Computed values

| compound | space group | system | theory | remark | result |
|---|---|---|---|---|---|
| LuAlSi | Cmcm | - | GGA-PBEsol | - | λep 0.270; electronic MFP λe (T = 300 K) 13.05 nm |
| HfZrB4 | Pmmm | 1 + 1 superlattice | r2SCAN meta-GGA | - | λep 0.130; electronic MFP λe (T = 300 K) 45.88 nm |
| HfAg2In intermetallic | No. 225 | - | r2SCAN meta-GGA | doubtful: two programs disagree under PBEsol | λep 0.380 |
| WNbCN | No. 51 | - | GGA-PBEsol | - | λep 0.266; electronic MFP λe (T = 300 K) 11.26 nm |
| TaGeSi | No. 65 | - | GGA-PBEsol | - | λep 0.273; electronic MFP λe (T = 300 K) 13.63 nm |
| titanium silicide Ti2Si3 | No. 43 | - | r2SCAN meta-GGA | - | λep 0.571; electronic MFP λe (T = 300 K) 3.533 nm |
| Mg2LiAg intermetallic | No. 225 | - | r2SCAN meta-GGA | - | λep 0.257; electronic MFP λe (T = 300 K) 21.45 nm |
| TiAl2 | Pmmn | - | GGA-PBEsol | - | λep 0.652; electronic MFP λe (T = 300 K) 4.971 nm |
| Nb3Mo3CuAl intermetallic | No. 25 | - | r2SCAN meta-GGA | doubtful | λep 1.498; electronic MFP λe (T = 300 K) 1.032 nm |
| Ta4CN3 | No. 25 | - | r2SCAN meta-GGA | - | λep 0.321; electronic MFP λe (T = 300 K) 5.859 nm |
| cobalt nickel silicide CoNi3Si8 | No. 221 | [110] axis strained uniaxially by -0.75% | r2SCAN meta-GGA | - | λep 0.161; electronic MFP λe (T = 300 K) 30.35 nm |
| Cu3Ni intermetallic | No. 25 | - | r2SCAN meta-GGA | - | λep 0.119; electronic MFP λe (T = 300 K) 24.00 nm |
| TiPdCu2 intermetallic | No. 59 | cell parameters taken from TiPdAu2 | GGA-PBEsol | - | λep 0.443; electronic MFP λe (T = 300 K) 3.558 nm |
| Ru2IrNi2Al5 intermetallic | No. 99 | [100] axis strained uniaxially by +3% | GGA-PBEsol | - | λep 0.280; electronic MFP λe (T = 300 K) 11.09 nm |
| titanium indium carbide Ti3InC | No. 65 | - | GGA-PBEsol | - | λep 0.284; electronic MFP λe (T = 300 K) 4.632 nm |
| B20 PtAl | P213 | - | GGA-PBEsol | - | λep 0.137; electronic MFP λe (T = 300 K) 17.78 nm |